Calculated properties

r2SCAN meta-GGA predicts that Al2Ni4La2Ca (space group C2/m, #12) has a mean Bader basin volume (Ca) of 14.7 Å³, a mean Bader basin volume (La) of 23.8 Å³, a mean Bader basin volume (Ni) of 21.7 Å³ and a mean Bader basin volume (Al) of 13.6 Å³.